Simulation summary

[rev-vdW-DF2] the reaction SiH3OCH3* → SiH2OCH3* + H* on Si-terminated HfSi(210) (axes b < c < a): Si-H bond length in the transition state (breaking bond) = 2.07 angstrom, magnitude of the imaginary frequency at the transition state in the rigid-slab approximation = 578 cm-1, net Bader charge on the adsorbate in the activated complex = -0.82 e, ΔE_ZPE‡ for the forward reaction = -0.09 eV
[DFT (r2SCAN)] substitutionally W-doped MgZnO2 (Pmc21), W_Mg on 3.12% of the Mg sites, 6.6×10²⁰ cm⁻³, ordered alloy, periodic array of neutral dopants, at the undoped r2SCAN lattice, site symmetry m, no spin-orbit coupling (remark: not checked against measurements; another form is close in energy, and other methods may prefer it): EF − EC = 0.620 eV
[optB88-vdW//rev-vdW-DF2] the reaction Si3H8* → SiH3SiH2* + SiH3* on Ni-terminated δ-Ni2Si(100) (axes b < a < c) precovered with 2.9 PF3 per nm², 1.05 nm² cell (remark: the same calculation in rev-vdW-DF2 missed its lab check on clean surfaces' barriers; the layer rearranges into a higher form than its reference, and a lower one may exist; the barrier may be too low, as DFT didn't follow the whole path): reverse barrier referenced to the products adsorbed separately = 1.31 eV, apparent activation energy relative to the gas-phase reactant = -2.60 eV
[r2SCAN+rVV10] α-cristobalite SiO2(101) with 4.9 single silanols per nm², band of the C-H stretch of CH bonded to two C and Ir (4 modes per cell) at the reacting site after the step O-H* + Ir(MeCp)(chd) → O-Ir(chd)* + MeCpH (chd = 1,3-cyclohexadiene), 1.6 nm² cell (remark: such values missed their lab check in r2SCAN+rVV10; the product may have lower forms): ω_harm (intensity-weighted mean) = 3146 cm-1, anharmonicity-corrected wavenumber (Morse model) = 3017 cm-1, harmonic wavenumber ν̃ of the deuterated analogue (D instead of H) = 2326 cm-1
[r2SCAN-D4//rev-vdW-DF2] the sublimation Cu3(C9H15N2)3(s) → Cu3(C9H15N2)3(g) (C9H15N2 has SMILES CC(C)c1cc(C(C)C)[n-]n1), molecular crystal, space group P21/c, 4 formula units per primitive cell (remark: the same calculation in rev-vdW-DF2 missed its lab check on differences between like compounds): electronic energy change on sublimation (no vibrational terms) = 200.8 kJ mol⁻¹, enthalpy of sublimation at 298 K, estimated as the static sublimation energy minus 2RT = 195.8 kJ mol⁻¹, change in D4 dispersion energy on sublimation (static, gas minus crystal) = 131.9 kJ mol⁻¹
[RPBE] F diffusion along the coincidence interface of Rh(111) with bcc Ta(110), matched at 6:5 surface cells, rotated by 19.5°, Ta strained by -0.4% and -2.4% (remark: the same calculation in r2SCAN missed its lab check; an idealized interface; the defect probably lies lower away from the interface): interstitial F Em ∥ [-101] = 0.00 eV, interstitial F Em ∥ [1-21] = 2.07 eV
[hybrid DFT (HSE06)] zinc-blende SiGe, interstitial vanadium diffusion, an ordered alloy, path: the lowest for long-range travel, charge 0 (remark: a change of spin could lower the barrier; not checked against measurements): lowest principal value of the elastic dipole difference, saddle point minus orientation-averaged ground state (positive = expansive) = 3.3 eV, ΔP2 (ΔP1 ≤ ΔP2 ≤ ΔP3), principal values of the saddle-point elastic dipole minus the orientation-averaged ground-state dipole, positive = expansive = 6.1 eV, largest eigenvalue of ΔPij = Pij(saddle) − ⟨Pij(ground state)⟩ averaged over orientations (positive for lattice expansion) = 9.9 eV
[r2SCAN ΔSCF on r2SCAN+rVV10 geometries] bare cubic TaN(100), distorted, C atom (bonded to 3 H and N; one of 3 alike) of intact adsorbed NMe3, coverage 0.65 per nm² (remark: its lab check passed, but had no case like this; the thin slab distorts; the surface is metastable, as it has a lower form; the slab is probably too thin, so it may be 0.4 eV off; the hole is probably overscreened in this small cell): C 1s core-level binding energy (CLBE, Fermi-level reference, aligned to one measured peak) = 286.86 eV
[DD-PBE0 on HSE06 geometries] cubic diamond (C), Zr_C, charge -1, spin 1/2, about D2d symmetry, nucleus: C with 3 C at 1.48 to 1.49 Å and 1 Zr at 1.93 Å, 1.93 Å from the atom with the most spin, mean of 4 alike: ¹³C Fermi contact term a = -8.80 MHz, anisotropic ¹³C HFC A_aniso (A∥ = A_iso + 2A_aniso) = -0.53 MHz, Voronoi spin population of the atom = 0.026 electrons
[rev-vdW-DF2] bare Cu(110) substrate, ordered monolayer of the thiol C6H6S (R-SH → RS* + ½ H2, R = phenyl), 4.46 molecules per nm², 2 per cell (remark: this kind of calculation missed its lab check; without the metal adatoms that real thiolates bind; such tilts were far too large): average inclination of the tails to the substrate normal = 29 degrees
[HSE06 on r2SCAN geometries] amorphous In-Ga-Zn oxide (In:Ga:Zn = 4:1:1), O atom (bonded to 4 In; 3.87 Å from the defect) at an O vacancy (charge 0; the missing O was bonded to 4 In; nearest metals In at 1.6 Å, In at 1.9 Å, In at 2.0 Å, In at 2.7 Å and In at 3.6 Å) (remark: such values missed their lab check; a learned potential made the glass): oxygen-17 quadrupolar coupling C_Q = -2.03 MHz
[hybrid DFT (HSE06)] single water molecule incorporated molecularly or as two hydroxyl groups in amorphous indium gallium zinc oxide (In:Ga:Zn = 1:1:4) (remark: a learned potential made the glass; not checked against measurements, and a related check on crystals missed): σ over void-adjacent sites of E(2 OH) − E(molecule) = 0.40 eV
[PBEsol on HSE06 geometries] monoclinic ZrO2 (P21/c), (V_O–Al_Zr) defect complex, charge 0, spin 1/2, on the O site with 3 Zr at a mean 2.09 Å, about C1 symmetry, nucleus: Zr with 6 O at 2.04 to 2.26 Å, with the most spin: Voronoi spin population of the atom = 0.321 electrons
[DD-PBE0 on HSE06 geometries] rock-salt MgO, (Na_Mg–Na_Mg) defect complex, charge -1, spin 1/2, about C2v symmetry, nucleus: Na with 6 O at 2.21 to 2.30 Å, part of the defect, 2.3 Å from the atom with the most spin, mean of 2 alike (remark: HSE06, which gave the structure, may spread the hole too far; the isotropic part lacks core polarization): a_iso(²³Na) = -6.27 MHz, axial component (A∥ − A_iso)/2 of the sodium-23 hyperfine tensor = 3.28 MHz
[B3LYP-D4/C-PCM] TS2 (Ge(OH)3-OGe(OH)3 + HF, Ge–O cleavage, GeO2 cluster model, aq.), 6 further explicit waters, etchant at 1 mol/L, associative path; at this point: H transfer: distance between the central Ge and the leaving O = 1.959 angstrom, imaginary frequency magnitude = 400 cm-1
[hybrid DFT (HSE06)] oxygen interstitial near the heterointerface of an amorphous Al2O3 film on amorphous In3GaZn2O8, 2.5 Å into the amorphous In3GaZn2O8 from interface 2, bonded to 1 Ga + 2 In + 1 Zn at charge +1, bonded to 3 In + 1 Zn at charge -2 (remark: one site in one model; one charge is only metastable; the glass itself may hold the carrier; not converged with the cell's size; this method missed its lab check; includes rebonding): ΔQ (0/-1) = 16.0 amu^½ Å
[DFT (r2SCAN)] amorphous InGaZnO_x (In/Ga/Zn molar ratio 2/3/1), O atom (bonded to 2 In and 1 Ga; 2.52 Å from the defect) at an O vacancy holding two H (charge 0; as two H on metals; the missing O was bonded to 1 In, 2 Ga and 1 Zn; nearest metals Ga at 2.0 Å, Ga at 2.2 Å, In at 2.3 Å, Zn at 2.8 Å and Ga at 3.4 Å) (remark: such values missed their lab check; a learned potential made the glass): oxygen-17 quadrupolar coupling C_Q = 3.37 MHz, electric-field-gradient (EFG) asymmetry η = 0.47
[LDA on r2SCAN+rVV10 geometries] a shorted capacitor of polar (Pca21) Hf0.5Zr0.5O2 (001) between Ir(111) electrodes, 8 cation planes thick, ordered alloy, fcc Ir strained to fit the film, abrupt single-domain model, polarization counted from cubic fluorite (remark: the same calculation in r2SCAN+rVV10 missed its lab check; the electrode is strained by up to 6.7%; includes any change in the interface's bonding): change in the interfacial barrier EC − EF on ferroelectric switching (P away from minus toward the electrode) = -0.43 eV
[RPBE on rescaled rev-vdW-DF2 geometries] atomic chlorine adsorbed on the aluminum-terminated (100) surface of NiAl, 1.5 Cl atoms/nm², most stable site (remark: the same calculation in rev-vdW-DF2 missed its lab check on pure metals; the clean slab may be magnetic): adsorption energy of Cl from gaseous HCl with release of ½ H2(g), negative for exothermic adsorption = -1.75 eV
[harmonic transition-state theory on optB88-vdW//rev-vdW-DF2] reaction RuO(PhEt)* → Ru(PhEt)* + O* on Ru(10-15), PhEt: ethylbenzene (remark: the same calculation in rev-vdW-DF2 missed its lab check on barriers; an adsorbate's ring lies on the surface, and has nearly left its metal; the barrier may be too low, as DFT didn't follow the whole path): common logarithm of the rate constant of the back reaction in s⁻¹ per site, at 300 °C and unit coverages = 5.8
[HISS] Si on Ga's site with added H near the interface of Al2O3 on Al0.25Ga0.75N(0001), 3.4 Å into the Al0.25Ga0.75N from interface 1, the Ga face, (0001), of Al0.25Ga0.75N against Al2O3 (remark: one site in one model; the passivant doesn't stay bonded at the defect; not checked against measurements): reaction energy ΔE of passivation by atom exchange with H2 molecules, for a Fermi level in the middle of the Al0.25Ga0.75N band gap (ΔE < 0 if exothermic) = 1.09 eV
[PBEsol on rescaled r2SCAN geometries] NbAs (I41md), freestanding 1.13 nm (112) film, 10 atomic layers, unlike faces with the top one Nb-terminated, with 3.2 H atoms/nm² adsorbed in an ordered layer on the top face (remark: not checked against measurements): adsorption energy per H atom relative to ½ H2 (negative = bound, no ZPE) = -1.04 eV
[LAK on r2SCAN geometries] amorphous indium zinc oxide with an atomic In:Zn ratio of 1:5, Zn atom (bonded to 4 O; 3.79 Å from the defect) at interstitial H (charge +1; as a hydroxyl; nearest metals Zn at 2.3 Å, Zn at 2.4 Å, Zn at 2.8 Å, Zn at 2.8 Å and Zn at 2.8 Å) (remark: such values missed their lab check; a learned potential made the glass): zinc-67 quadrupolar coupling C_Q = -19.3 MHz
[RPBE//r2SCAN+rVV10] HfOF2 in amorphous form, reaction Hf(NMe2)2* + F* + HNMe2(g) → Hf(NMe2)3* + HF(g) at a top Hf atom (originally bonded to 6 F), 1.39 nm² cell (remark: not checked against measurements; one site of one small amorphous model): reaction energy for uptake of the ligand = 2.35 eV
[DFT (r2SCAN)] diffusion of the pair of substitutional Sb and a vacancy on Si sites along the Σ3 (111)[1-10] symmetric tilt grain boundary in fluorite NiSi2 (remark: not checked against measurements): E_seg relative to the same defect in bulk NiSi2 (negative = bound) = -0.10 eV
[optB88-vdW//rev-vdW-DF2] reaction Al(N(CH3)2)3* → Al(N(CH3)2)2* + N(CH3)2* on Al-terminated θ-CuAl2(001) precovered with 8.2 Cl per nm², 1.83 nm² cell (remark: the same calculation in rev-vdW-DF2 missed its lab check on clean surfaces' barriers; the surface itself rearranges; the layer rearranges into a higher form than its reference, and a lower one may exist; getting through the layer probably has a higher barrier; only an estimate, as no saddle converged; it binds differently on the clean surface): change in transition-state energy from the clean surface, with both energies relative to the gas = 2.19 eV
[r2SCAN+rVV10] amorphous Ta3N5 network, one triplet O2 molecule, at one cell's lowest site, centred 2.54 Å from the nearest atom of the undisturbed glass, closest contact O to Ta 2.36 Å (remark: not checked against measurements; a learned potential made the glass; bonds of the glass change; the search can miss sites where the gas takes an electron or reacts; for the intact gas, which may also react with the glass; the gas is partly an ion, which semilocal DFT favours; some of the gas's spin passes to the glass): dissolution energy (referenced to the free gas, negative if favorable) = 0.56 eV, zero-point energy (ZPE) contribution to the energy of solution = 0.05 eV
[PBEsol on r2SCAN geometries] rearranged form of amorphous Al2O3 with F, one impact of a neutral 15 eV Ar atom, incident along the normal, aimed at a point 0.1 Å from the highest Al atom, on a line that passes 0.84 Å from F 1.3 Å above the top and 0.10 Å from Al at the top, slab at 0 K (remark: not checked against measurements; one trajectory, not a mean; a learned potential made the glass): ΔE from the pre-impact slab and free projectile to the relaxed slab and everything that left it, at rest = 1.29 eV
[HISS] alpha-Ge, (Bi_Ge–As_Ge) defect complex, net spin 0 μB at charge +2 and 1 μB at charge +1 (remark: one charge is never the lowest (negative U); the pair isn't bound at some charges; such values missed their lab check): vertical excitation energy from the defect level to the CBM, initial charge state +1 = 0.64 eV, vertical transition energy for radiative hole capture, initial charge state +1 = 0.42 eV
[rev-vdW-DF2] Co(CO)2/Si-terminated CoSi2(111) with an Co precoverage of 2.7 nm⁻², 1.12 nm² cell (remark: the program warned about an electronic state): shortest Co_ads–Co_surf distance = 2.40 angstrom, minimum adsorbate–surface Co–Si distance = 2.51 angstrom, minimum adsorbate–surface C–Co distance = 1.95 angstrom, largest Co-C bond length inside the adsorbate = 1.86 angstrom, largest C-O bond length inside the adsorbate = 1.17 angstrom
[hybrid DFT (HSE06)] HfZrO4 (Pc), Ga on Hf's site next to Y on Zr's site, polar orthorhombic phase, Hf and Zr in alternate (001) planes, charge -1, spin 1/2, about C1 symmetry, nucleus: Zr with 7 O at 2.00 to 2.30 Å, 3.15 Å from the atom with the most spin (remark: this charge is never the stable one; the isotropic part lacks core polarization): b(⁹¹Zr) (axial hf coupling, A∥ = a + 2b) = -0.10 MHz
[DD-r2SCAN] HfO2 (Pca21), (Sr_Hf–N_O) defect complex, in its lowest form at each charge (remark: not checked against measurements): relaxation volume ΔV_rel of the -1 charge state, Fermi energy at the valence band edge = 13.6 Å^3, relaxation volume in charge state -1 with the Fermi level at the conduction band minimum = 11.8 Å^3, strain derivative of the defect formation energy, dE_f/dε, for biaxial tension in the (001) plane, q = -1, EF at the VBM = -213 meV/%, strain sensitivity of the charged-state formation energy at the VBM, q = -1, uniaxial tensile stress along [100], signed per unit tensile strain = -81 meV/%